First-principles data

Formula & Symmetry & System & Method & Computed widest gap near the Fermi level [eV] & Computed gap between filled and empty levels [eV] \\
\hline
Ga8Se3S5 & P3m1 & neutral S vacancy (site 3 of 5), 48-atom cell & HSE06+D3 & 1.159 & 1.159 \\